First-principles data

Crystal & Case & Functional & Remark & Relative energy of the final state (zero: separated neutral site and HF gas molecule) [eV] \\
\hline
O vacancy near the interface in HfO$_2$/SiO$_2$/Si(001) & 2.6 Å into the amorphous SiO2 from interface 1, the upper (001) face of Si against SiO2, total charge 0, reaction: among the atoms of Si-Si + HF, a step that breaks F-H and forms Hf-O, O-Hf, Si-H and Si-F & r2SCAN+rVV10 & one path at one site in one model; not checked against measurements & -3.64 \\
a regular Ga-O bond near the interface of amorphous Al2O3 on amorphous In3GaZn2O8 & 0.4 Å into the amorphous Al2O3 from interface 1, total charge 0, reaction: Ga-O + HF → Ga-F + H-O & r2SCAN meta-GGA & one path at one site in one model; the end is hardly a minimum; not checked against measurements & 0.18 \\
regular Ge-O bond near the interface of GeO2 on Ge(001) & 1.4 Å into the amorphous GeO2 from interface 1, total charge 0, reaction: Ge-O + HF → Ge-F + H-O & RPBE & one path at one site in one model; may include a change elsewhere in the stack; the bonds that change differ from those named; not checked against measurements & 0.36 \\
ordinary Si-Si bond close to the interface of SiO$_2$ with Si$_{0.75}$Ge$_{0.25}$(001) coherently strained to Si & 1.6 Å into the Si0.75Ge0.25 from interface 1, total charge 0, reaction: Si-Si + HF → Si-F + H-Si & r2SCAN meta-GGA & one path at one site in one model; the products have a lower arrangement; not checked against measurements & -0.01 \\